First-principles data

Q: What does r2SCAN+rVV10 give for a surface Al atom (bonded to 6 Ru and 3 Al, and to O of the adsorbate; 0.1 Å above the adsorbate-free surface's top heavy atom) beside reacted MoOCl4 (split into Cl3MoO (on Al and Ru) and Cl (on Al and Ru)) on clean RuAl(110) (surface coverage 1.00 nm⁻²) (remark: other products may be lower)?
A: The min. Al-Ru bond distance is 2.51 Å, the longest Al–Ru bond is 2.77 Å, the lower end of the Al–Al bond-length range is 2.95 Å, the longest Al–Al bond is 2.98 Å and the surface–adsorbate Al–O bond length is 1.92 Å.